polar orthorhombic (Pca21) Hf0.75Zr0.25O2 with Ga on 12.5% of the cation sites and compensating vacancies on 3.12% of the O sites, stress-free, one quasi-random Hf21Zr7Ga4O62 cell by PBEsol (remark: not checked against measurements) => direction-averaged optical permittivity 5.07
α-cristobalite SiO2(101) with 4.9 single silanols per nm², band of the bend of CH bonded to two C and Ru (mixed with the C-C stretch of CH bonded to two C and Ru; the 4th highest in wavenumber of 6 such; 2 modes per cell) at the reacting site after the step O-H* + RuCpEt(CO)2 → O-Ru(C5H5)(CO)2* + C2H6, 1.6 nm² cell by rev-vdW-DF2 (remark: such values missed their lab check in r2SCAN+rVV10; the product may have lower forms) => intensity-weighted ⟨ν̃_harm⟩ 997 1/cm